Calculated properties

Calculations on Ta((CH3)3CNH2)N adsorbed on N-terminated ε-TaN(10-11) with rev-vdW-DF2 yield a shortest Ta–N bond length between adsorbate and surface of 2.18 Å, a minimum Ta(ads)-Ta(surf) bond distance of 2.67 Å, a shortest N–Ta bond length between adsorbate and surface of 2.06 Å, a C–C bond distance in the adsorbate of 1.53 Å, a maximum Ta–N bond distance in the adsorbate of 2.28 Å and an adsorbate C–N bond length of 1.50 Å.